GeSi5C6 in P3m1, +1.5% uniaxial strain along [11-20] | DFT (LDA) | V/N 10.6 Å^3/atom
NiRu$_{3}$ in Pmmm, (001) biaxial strain, ε = -1% | DFT-PBEsol | maximum first-shell Ni–neighbour separation r$_{max}$ 2.615 Å | (001) out-of-plane strain 0.688 %